Compound	Symmetry	Case	Method	Remark	Result
Ir4Co3Ni3 intermetallic	Pmmn, no. 59	2 + 2 superlattice	PET-OMat-S (machine-learned potential)	-	Hill shear modulus 121.7 GPa; VRH Young's modulus 306.5 GPa; Poisson's ratio from the Hill-averaged bulk and shear moduli 0.259; polycrystalline longitudinal elastic wave velocity vl 4.987 km s⁻¹; aggregate shear-wave velocity VS 2.844 km s⁻¹; Debye characteristic temperature from elastic data 406.8 K
Cs2PdBiSb	C2/m	2 + 2 superlattice	GGA-PBEsol	doubtful: differences from other cells or methods may come from unequal k-meshes, smearings or other settings	atomic volume 38.4 Å3/atom
WCo4Cu intermetallic	F-43m, no. 216	-	LDA	-	electronic DOS in a window of about ±0.4 eV centered on the Fermi energy 1.279 states/eV per atom
SSb2Se2	-	2D sheet	optB88-vdW	doubtful: it includes the strain energy of another functional's geometry	enthalpy of formation -0.25 eV/atom
Rb2K2ZnCdPbSn	Cm	2 + 2 superlattice	GGA-PBEsol	-	enthalpy of formation -0.15 eV/atom
NbCo2	Fd-3m	-	r²SCAN	-	electronic DOS in a window of about ±0.4 eV centered on the Fermi energy 1.397 states/eV per atom
vanadium chromium nitride (VCrN)	P-31m, no. 162	2 + 2 superlattice	PET-OMat-S (machine-learned potential)	-	incompressibility 257 GPa
NbW2Al intermetallic	P4/mmm, no. 123	-	HSE	-	atomic volume 16.0 Å3/atom